First-principles data

Q: What does DFT (PBE) give for a sheet of BiSbSeTe2?
A: The electron affinity χ is 4.49 eV.